Computed values

According to PBEsol, a neutral Ba vacancy in BaCrNiAs2 in I-4m2, #119 (25 atoms per supercell) has an electronic DOS in a window of about ±0.4 eV centered on the Fermi energy of 0.500 states/eV per atom, a spin polarisation near the Fermi level of 24.81 %, a total spin moment per cell of 7.832 μ_B and a maximum local spin moment of 1.931 μ_B.
According to LDA, SrBi2O6 in P-31m, #162 has a calculated E_g^dir of 1.504 eV.
At the HSE06 level, the (10-10) facet of CsK2At3 in P-3m1, #164 (4.5 Å thick film) shows an E_vac − E_VBM of 5.52 eV.
According to PBEsol, a Ge substitutional on Fe (next to 8 Fe) in Fe11Si5 in Pm-3m, #221 (1 out of 22) has an a of 5.510 angstrom, an average nearest-neighbor distance at the 8-coordinate dopant site of 2.384 angstrom and a change in average atomic volume of 0.433 %.
According to BEEF-vdW, the (100) facet of CaRuNiSi2 in I-4m2, #119 (7.9 Å thick film) has an electronic DOS in a window of about ±0.2 eV centered on the Fermi energy of 0.492 states/eV per atom.
At the r2SCAN level, a neutral As antisite on the Al site (site 1 of 3) in GaAl5As6 in P-4m2, #115 (48 atoms per supercell) shows an average outward displacement of the defect's nearest neighbors of 0.142 angstrom and a greatest distance moved by any host atom of 0.151 angstrom.
At the PET-OMat-S (machine-learned potential) level, Pd4AuCu in P4/mmm, #123 shows a formation energy of -0.07 eV atom⁻¹.
At the HSE06 level, a neutral N vacancy in Mg2Sc6N in Fm-3m, #225 (36-atom host supercell, chemical potentials taken from the elemental phases) (remark: doubtful: it includes the strain energy of another functional's geometry) shows a defect formation energy of 4.78 eV.
At the r2SCAN level, a neutral N interstitial in HfTa2Nb3N6 in P-6m2, #187 (48 atoms per supercell) shows an electronic DOS in a window of about ±0.4 eV centered on the Fermi energy of 0.209 states/eV per atom.
At the r2SCAN+D3(BJ) level, a neutral Ti vacancy (site 1 of 2) in HfTi4Te10 in P-3m1 (45-atom cell, from the pure elements) shows a defect formation energy of 4.29 eV.
At the HSE06 level, Zn3CoTe4O12 in P-1 shows a formation energy of -1.15 eV atom⁻¹.
According to WC, BeZn3Te2S2 in Cmm2, #35 (remark: doubtful: it includes the strain energy of another functional's geometry) has a ΔE_mix vs. P-43m BeZn3Te4 and P-43m BeZn3S4 of 69.51 meV/atom.
At the HSE06 level, a Ga substitutional on Zn (next to 3 Pd) in Ba4PdCuZn2 in P-6m2, #187 (1 out of 8) shows an electronic DOS in a window of about ±0.4 eV centered on the Fermi energy of 0.734 states/eV per atom.
At the vdW-DF-C09 level, the (010) facet of NiAuZn3 in P21/m, #11 (7.3 Å thick film) shows a work function Φ of 3.88 eV.
According to EAM (force field), the (110) facet of inverse Heusler Fe2CoAl (4.0 Å thick film) has a surface energy σ of 1.57 J/m2.
According to mTASK, a neutral Pd vacancy in Be12Pd in I4/mmm, #139 (52 atoms per supercell) has an electronic DOS in a window of about ±0.4 eV centered on the Fermi energy of 0.148 states/eV per atom.
According to r2SCAN, Cu2CdGeSeS3 in Cm has an electron effective mass of 0.11 m₀.
According to LDA, a neutral Ge antisite on the Sn site in SnGeBi2Te5 in R3m, #160 (36-atom host supercell, chemical potentials taken from the elemental phases) (remark: doubtful: it includes the strain energy of another functional's geometry) has a defect formation energy of 0.47 eV.
At the HSEsol level, the (10-11) facet of Ni2Sn3 in R-3c, #167 (10.5 Å thick film) (remark: doubtful: it includes the strain energy of another functional's geometry) shows a surface energy σ of 1.17 J/m2.
According to r2SCAN, a Sn substitutional on Sb in half-Heusler MgPdSb in F-43m, #216 (x_Sn = 5%) has an a of 6.294 angstrom, an average nearest-neighbor distance at the 4-coordinate dopant site of 2.725 angstrom and a change in average atomic volume of -0.044 %.
At the LDA level, BaAg2SiSe2Te2 in C2 shows an electron effective mass of 0.17 m₀.
At the LDA level, a neutral O vacancy in β-HCoO2 (64-atom host supercell, chemical potentials taken from the elemental phases) (remark: doubtful: it includes the strain energy of another functional's geometry) shows a defect formation energy of 3.97 eV.
According to HSEsol, a neutral Sn vacancy (next to 2 Ca, 2 Mg and 8 Sn) in CaMgSn6 in P4/mmm, #123 (32 atoms per supercell) has an electronic DOS in a window of about ±0.4 eV centered on the Fermi energy of 0.411 states/eV per atom.
According to PBEsol, a thin (100)-oriented layer of Pt8Al (film thickness ~8 Å, {110}-oriented with respect to the parent cubic axes, Cu in place of the outermost Pt) has a nearest-neighbor distance averaged over all atoms of 2.533 angstrom, a thickness excluding van der Waals radii of 6.466 angstrom and a nearest-neighbour distance from a substitution site to the rest of the slab of 2.504 angstrom.